Crystal & Symmetry & Case & Method & Remark & Result \\
\hline
gas-phase proton-transfer reaction SiHCl3 + (CH3)2NNH2 → SiCl3NHN(CH3)2 + H2 & - & - & transition-state theory with Eckart tunneling on PW6B95-D3(BJ)//ωB97X-D3(BJ) & the same calculation in ωB97M-V missed its lab check on rates & log₁₀ of the second-order rate constant (cm³ molecule⁻¹ s⁻¹) in the infinite-pressure limit at 100 °C -35.3; log₁₀ of the second-order rate constant (cm³ molecule⁻¹ s⁻¹) in the infinite-pressure limit at 200 °C -31.3; log₁₀ of the second-order rate constant (cm³ molecule⁻¹ s⁻¹) in the infinite-pressure limit at 300 °C -28.6; log₁₀ of the second-order rate constant (cm³ molecule⁻¹ s⁻¹) in the infinite-pressure limit at 400 °C -26.6 \\
interstitial O$_2$ molecule in a-InZnO with In:Zn = 1:3 & - & at a site beside a void where it rests at charge 0 as a triplet O2 molecule, with O bonded to Zn at 2.23 Å, and O bonded to In at 2.48 Å & hybrid DFT (HSE06) & a learned potential made the glass; not checked against measurements, and a related check on crystals missed; one site in one model & effective correlation energy U_eff 1.04 eV \\
reaction Ti(N(CH3)2)2(Cp)* → Ti(N(CH3)2)(Cp)* + N(CH3)2* on Si-terminated C54-TiSi2(111) & - & - & optB88-vdW//rev-vdW-DF2 & the same calculation in rev-vdW-DF2 missed its lab check & forward barrier E$_a$,fwd, referenced to the adsorbed reactant 0.30 eV \\
reaction Ir(CH3NC(CH2)NCH3)(CO)2* → Ir(CO)2* + CH3NC(CH2)NCH3* on Si-terminated IrSi(011) (axes b < a < c) & - & - & rev-vdW-DF2 & - & length of the breaking Ir-N bond in the transition state 2.95 Å; abs(ν$_{imag}$) at the TS, rigid slab 64 cm-1; net QTAIM charge on the adsorbate in the transition state -1.82 e; ZPE(TS) − ZPE(reactant state) -0.04 eV \\
HCOOH* → HCO* + OH* on CH$_2$CHCH$_2$-precovered Rh(111) (3.0 CH$_2$CHCH$_2$/nm²) & - & lateral cell area: 1.01 nm² & rev-vdW-DF2 & - & length of the breaking C-O bond in the transition state 2.01 Å; abs(ν$_{imag}$) at the TS, rigid slab 223 cm-1; net QTAIM charge on the adsorbate in the transition state -0.66 e; ZPE(TS) − ZPE(reactant state) -0.04 eV \\
Si(100)-(2×1) with 0.5 ML NH$_2$ and 0.5 ML H (one of each on every dimer, NH$_2$ all on one side of the row) & - & band of the Si-N stretch of NH2 bonded to Si (mixed with the motion of the slab's own bonds; one mode per cell) at the reacting site before the step N-H* + SiMe3(NMe2) → N-SiMe3* + HNMe2, A$_{cell}$ = 1.2 nm² & DFT (PBEsol) & not checked against measurements; rough, from few k-points & sum of the two in-plane components of the infrared intensity per cell 38 km/mol \\
bare monoclinic ZrO2(-111) & - & surface Zr atom (bonded to 6 O, and to O of the adsorbate; 1.3 Å below the adsorbate-free surface's top heavy atom) beside intact adsorbed EtOH, coverage 0.75 per nm² & PBEsol ΔSCF on r²SCAN+rVV10 geometries & its lab check passed, but had no case like this; less sure for a transition metal in a compound & ΔBE(Zr 3d5/2) vs. the substrate peak 0.04 eV \\
Ta$_5$Sb$_4$ & I4/m & at the r2SCAN equilibrium geometry & r²SCAN + spin-orbit coupling + Boltzmann transport with a constant mean free path & not checked against measurements & transverse orbital magnetoresistance Δρ/ρ at Bλ = 100 T nm (averaged over three axes) 2.8 %; transverse orbital magnetoresistance Δρ/ρ at Bλ = 1000 T nm (averaged over three axes) 79 %; ordinary (orbital) longitudinal magnetoresistance averaged over three axes at a field–mean-free-path product of 100 T nm 2.0 %; ordinary (orbital) longitudinal magnetoresistance averaged over three axes at a field–mean-free-path product of 1000 T nm 53 % \\